Mo3WO12 [Im-3m] by RPBE (remark: doubtful: it includes the strain energy of another functional's geometry) → energy of mixing ΔE_mix (reference states: WO3 and MoO3, both in space group Pm-3m) 1.174 meV per atom
MoW2O9 [P-3m1, trigonal] by PET-OMAD-S (machine-learned potential) (remark: doubtful: the cell and its end members may not have kept one structure) → energy of mixing ΔE_mix (reference states: WO3 and MoO3, both in space group Pm-3m) 1.283 meV per atom
Mo2WO9 [P-3m1] by GGA-PBEsol (remark: doubtful: the cell and its end members may not have kept one structure) → energy of mixing ΔE_mix (reference states: WO3 and MoO3, both in space group Pm-3m) 1.790 meV per atom
ordered Mo0.5W0.5O3 [P4/mmm, tetragonal] by GGA-PBEsol (remark: doubtful: it includes the strain energy of another functional's geometry) → energy of mixing ΔE_mix (reference states: WO3 and MoO3, both in space group Pm-3m) 3.063 meV per atom